Calculated properties

Formula, Space group, System, Functional, Remark, Result, measured
FePtGa2, P4/mmm, "(110) surface, 10.5 Å film", DFT (PBEsol), doubtful, surface energy 1.4 J/m^2, -
chalcopyrite lithium indium telluride, -, "neutral tellurium-on-indium antisite (Te_In), supercell of 32 atoms", r²SCAN+D3(BJ)-ATM, "doubtful: the moment doesn't fit the electron count, so bands are partly filled on this k-mesh", computed energy gap between occupied and unoccupied states 0.000 eV, -
Cr2 Ge1 Sn1 Te6, -, 2D form, DFT (PBE), doubtful, EA 4.7 eV, -
Ge3Si, Imm2, -, HSE06@PBE, -, computed band-gap energy 0.6 eV, -
Co1 Ir1, P63/mmc, -, SevenNet-0 (machine-learned potential), not the ground state, average volume per atom 13 Å^3/atom, -
Al1 Cu1 Se4 Si1, I-4, "neutral copper-on-silicon antisite (Cu_Si), supercell of 35 atoms", r2SCAN meta-GGA, "doubtful: the moment doesn't fit the electron count, so bands are partly filled on this k-mesh", net spin magnetic moment per cell 1.25 μ_B; maximum spin magnetic moment on a single atom 0.227 μ_B, -
SnPbSi4C5Ge, Cm, -, DFT (PBE), doubtful: it includes the strain energy of another functional's geometry, alloy formation enthalpy from the Cm parent compounds Sn2Si4C5Ge and Pb2Si4C5Ge 7.133 meV per atom, -
orthorhombic tridymite (silica), C2221, "(1 1 0) facet, 13.1 Å slab", DFT (PBE), doubtful: it includes the strain energy of another functional's geometry, surface energy 1.8 J/m^2, "SiO2 (amorphous): mean surface energy = 0.259 J/m² (296 K, surface in air, HF solution calorimetry)"